1. surface reaction SiOC(CH$_{3}$)(CHC(CH$_{3}$)(O))(ads) → acac(ads) + Si(ads) on Mo(321), acac: acetylacetonate: rev-vdW-DF2 (remark: not checked against measurements) reaction energy at infinite separation of the adsorbed species -0.70 eV
2. the reaction CHC* → CH* + C* on Si-terminated NiSi2(111): optB88-vdW//rev-vdW-DF2 (remark: not checked against measurements) reaction energy at infinite separation of the adsorbed species 1.17 eV
3. clean TiN(100) surface, reaction [C5H7O2]* + MoCl5 → Cl* + [C5H7O2]MoCl4* at a full inhibitor layer of acetylacetone (enol) (bound by Hacac → C5H7O2* + ½ H2; 3.4 per nm²), supercell area of 1.78 nm²: optB88-vdW//r2SCAN+rVV10 (remark: not checked against measurements; other bonds change too) reaction energy from the separated reactants to the adsorbed products -1.25 eV
4. reaction H2* → 2 H* on Ru(0001) precovered with 1.3 PhEt per nm², 1.59 nm² cell, PhEt: ethylbenzene: RPBE//rev-vdW-DF2 (remark: not checked against measurements) reaction energy at infinite separation of the adsorbed species -0.63 eV
5. methylated amorphous SiO2 (a model of SiOCH), with 2.8 Si-CH3 and 1.4 OH per nm², carrying the product of O-H* + Ru(EtCp)2 → O-Ru(EtCp)* + EtCpH, reaction Ru(EtCp)* + H2 → RuH* + EtCpH, 1.45 nm² cell: HSE06-D3(BJ)//r2SCAN+rVV10 (remark: not checked against measurements; one patch of a glass that a learned potential made; the precursor's own reaction is doubtful; the slab may have a lower form) reaction energy from the separated reactants to the adsorbed products 1.28 eV, ΔE$_{r}$ for non-interacting reactants going to non-interacting products 3.05 eV, ΔE$_{rxn}$ (separated reactants → separated products, surface annealed) 2.93 eV, energy required to desorb the gaseous product 1.77 eV
6. CH$_{3}$C(CH)(CH$_{3}$)NH$_{2}$* → CH$_{3}$C(C)(CH$_{3}$)NH$_{2}$* + H* on Ir(111): optB88-vdW//rev-vdW-DF2 (remark: not checked against measurements) reaction energy at infinite separation of the adsorbed species -0.09 eV